LDA predicts that ferroelectric orthorhombic (Pca2_1) ZrO₂ with 1.56% uncompensated oxygen vacancies (per O site) (monodomain (001) film under +2% biaxial epitaxial strain, Zr₃₂O₆₃ cell, long axis along 1, polarization (relative to fluorite) along 3) (remark: not checked against measurements) has a piezoelectric charge constant d33,f of a clamped film, perpendicular to the film plane of -8.12 pm/V.
PBEsol predicts that wurtzite-type ZnO with beryllium substituted on 8.33% of the cation sites ((0001) film, biaxial strain ε = -1%, one Zn₄₄Be₄O₄₈ quasirandom cell, no domain walls) (remark: the same calculation in r2SCAN+rVV10 missed its lab check) has a piezoelectric charge constant d33,f of a clamped film, perpendicular to the film plane of 4.40 pm/V.
LDA predicts that Hf₀.₅Zr₀.₅O₂ (polar orthorhombic Pca2₁) doped with Gd on 6.25% of the cation sublattice and charge-balanced by vacancies on 1.56% of O sites ((111) film with εxx = εyy = -2% in the film plane, one quasirandom Hf₁₅Zr₁₅Gd₂O₆₃ supercell, monodomain, index 1 for the long axis, index 3 for the polarization direction relative to fluorite) (remark: not checked against measurements) has a piezoelectric charge constant d33,f of a clamped film, perpendicular to the film plane of -3.39 pm/V.
LDA gives HfO₂ (polar orthorhombic Pca2₁) doped with La on 6.25% of the cation sublattice and charge-balanced by vacancies on 1.56% of O sites ((001) film with εxx = εyy = -2% in the film plane, one quasirandom Hf₃₀La₂O₆₃ supercell, monodomain, index 1 for the long axis, index 3 for the polarization direction relative to fluorite) (remark: not checked against measurements) a piezoelectric charge constant d33,f of a clamped film, perpendicular to the film plane of -2.73 pm/V.
LDA predicts that Hf₀.₅Zr₀.₅O₂ (polar orthorhombic Pca2₁) doped with Y on 6.25% of the cation sublattice and charge-balanced by vacancies on 1.56% of O sites ((111) film with εxx = εyy = -3% in the film plane, one quasirandom Hf₁₅Zr₁₅Y₂O₆₃ supercell, monodomain, index 1 for the long axis, index 3 for the polarization direction relative to fluorite) (remark: not checked against measurements) has a piezoelectric charge constant d33,f of a clamped film, perpendicular to the film plane of -4.83 pm/V.
LDA gives Hf₀.₅Zr₀.₅O₂ (polar orthorhombic Pca2₁) doped with Ca on 3.12% of the cation sublattice and charge-balanced by vacancies on 1.56% of O sites ((111) film with εxx = εyy = -3% in the film plane, one quasirandom Zr₁₆Hf₁₅CaO₆₃ supercell, monodomain, index 1 for the long axis, index 3 for the polarization direction relative to fluorite) (remark: not checked against measurements) a piezoelectric charge constant d33,f of a clamped film, perpendicular to the film plane of -5.53 pm/V.
LDA gives ZrO₂:Ti (Pca2₁, Ti on 12.5% of cation sites) ((001) film with εxx = εyy = +2% in the film plane, one quasirandom Zr₂₈Ti₄O₆₄ supercell, monodomain, index 1 for the long axis, index 3 for the polarization direction relative to fluorite) (remark: not checked against measurements) a piezoelectric charge constant d33,f of a clamped film, perpendicular to the film plane of -8.22 pm/V.
LDA predicts that Pca2₁ HfO₂ with Al on 6.25% and V on 6.25% of the cation sites (fully relaxed, one Hf₂₈Al₂V₂O₆₄ special quasirandom structure (SQS), single-domain, x_1 along the long axis and x_3 along P, with P referenced to fluorite) (remark: not checked against measurements) has an effective piezoelectric coefficient d33,f of a clamped film along c of -4.58 pm/V.
PBEsol gives HfO₂ (polar orthorhombic Pca2₁) doped with Ca on 3.12% of the cation sublattice and charge-balanced by vacancies on 1.56% of O sites ((001) film with εxx = εyy = -2% in the film plane, one quasirandom Hf₃₁CaO₆₃ supercell, monodomain, index 1 for the long axis, index 3 for the polarization direction relative to fluorite) (remark: not checked against measurements) a piezoelectric charge constant d33,f of a clamped film, perpendicular to the film plane of -1.64 pm/V.
LDA predicts that HfO₂ (polar orthorhombic Pca2₁) doped with Gd on 6.25% of the cation sublattice and charge-balanced by vacancies on 1.56% of O sites ((001) film with εxx = εyy = -3% in the film plane, one quasirandom Hf₃₀Gd₂O₆₃ supercell, monodomain, index 1 for the long axis, index 3 for the polarization direction relative to fluorite) (remark: not checked against measurements; functionals disagree widely) has a piezoelectric charge constant d33,f of a clamped film, perpendicular to the film plane of -1.95 pm/V.
PBEsol predicts that Hf₀.₅Zr₀.₅O₂:Ce (Pca2₁, Ce on 6.25% of cation sites) ((001) film with εxx = εyy = +2% in the film plane, one quasirandom Hf₁₅Zr₁₅Ce₂O₆₄ supercell, monodomain, index 1 for the long axis, index 3 for the polarization direction relative to fluorite) (remark: not checked against measurements) has a piezoelectric charge constant d33,f of a clamped film, perpendicular to the film plane of -6.47 pm/V.
PBEsol predicts that o-ZrO₂ (Pca2₁, polar) ((101) film, equibiaxial strain -3%, single domain, long axis labelled 1, polarization axis labelled 3 with its sense taken from the fluorite parent) (remark: not checked against measurements) has a piezoelectric charge constant d33,f of a clamped film, perpendicular to the film plane of -7.69 pm/V.